Computed values

Sc2RuPt in P4/mmm
functional: DFT-r2SCAN
ω_p: 4.35 eV
Fermi velocity v_F (rms): 7.04 ×10⁵ m/s
product of resistivity and mean free path: 20.2 ×10⁻¹⁶ Ω m²
lowest free-carrier plasma energy: 3.94 eV
maximum Drude plasma frequency: 5.06 eV
product of resistivity and electron mean free path along the most favourable axis: 16.1 ×10⁻¹⁶ Ω m²

ScFeRh2Sb2 in Pmn2_1
functional: DFT-r2SCAN
Sc 3d partial density of states at the Fermi level per eV per Sc atom: 0.35
Fe 3d partial density of states at the Fermi level per eV per Fe atom: 0.16
Rh 4d partial density of states at the Fermi level per eV per Rh atom: 0.31
Sb 5s partial density of states at the Fermi level per eV per Sb atom: 0.019
Sb 5p partial density of states at the Fermi level per eV per Sb atom: 0.30

GdGa6 in P4/nbm
functional: DFT-r2SCAN
calculated bandgap energy: 0.00 eV

ordered Cd0.5Zn0.5SiAs2 in I-4
functional: DFT-HSE06
calculated bandgap energy: 1.69 eV

MgCr4S8 in R-3m
functional: DFT-r2SCAN
cell volume per atom: 18.3 Å³ per atom

HfRhIn in P-62m
functional: DFT-r2SCAN
calculated band gap with SOC: 0.00 eV

RbYbHfF7 in Cmcm
functional: DFT-r2SCAN
ε_2^inter(3 eV): 0.18
ε_2^inter(5 eV): 0.22

NiRu3Al4 in Pmmm
functional: DFT-r2SCAN
Bader volume averaged over Ni sites: 15.8 Å³
Bader volume averaged over Ru sites: 22.4 Å³
Bader volume averaged over Al sites: 5.1 Å³

WSi2O6 in C2/c
functional: r²SCAN+U
relative change in magnetic moment per unit volumetric strain, (dM/M)/(dV/V): 0.06
bulk modulus B: 111 GPa

CaAg2Au10 in Fmmm
functional: DFT-r2SCAN
closest Ag–Au contact distance: 2.74 Å
nearest-neighbour Au–Au distance: 2.77 Å
closest Ca–Au contact distance: 3.25 Å

Cd2FeGeO4 in P1
functional: r²SCAN+U
rigidity modulus: 33.2 GPa
Young's modulus of elasticity: 88.3 GPa
Poisson ratio: 0.33
mass per unit volume: 6.31 g/cm^3
bulk modulus B: 84.2 GPa
universal anisotropy index A^U: 0.79

RbNaAgBi in P2_1/m
functional: r²SCAN+rVV10 shifted to the HSE06 gap
refractive index in the long-wavelength limit: 3.11
electronic dielectric constant: 9.64
index of refraction at 589 nm: 4.28
birefringence in the long-wavelength limit: 0.642
birefringence at 589 nm: 1.627
direct optical absorption onset E_onset at 1 μm⁻¹: 1.39 eV

Sc3GeC in Cmcm
functional: DFT-r2SCAN
closest Sc–C contact distance: 2.29 Å
closest Sc–Ge contact distance: 2.86 Å

Nb3V5 in Cmmm
functional: DFT-r2SCAN
Nb 4d partial density of states at the Fermi level per eV per Nb atom: 0.91
V 3d partial density of states at the Fermi level per eV per V atom: 1.13

Ca6P2NCl3 in C2/m
functional: DFT-r2SCAN
valence-band hole effective mass at an angle of 2° to a: 2.6 m_e
hole effective mass along the b axis: 2.6 m_e

In6Ga2Sn in C2/m
functional: DFT-r2SCAN
remark: elastically unstable
stiffness coefficient c11: 43.4 GPa
stiffness coefficient c12: 33.3 GPa
stiffness coefficient c13: 41.4 GPa
stiffness coefficient c22: 45.1 GPa
stiffness coefficient c23: 41.9 GPa
stiffness coefficient c33: 58.5 GPa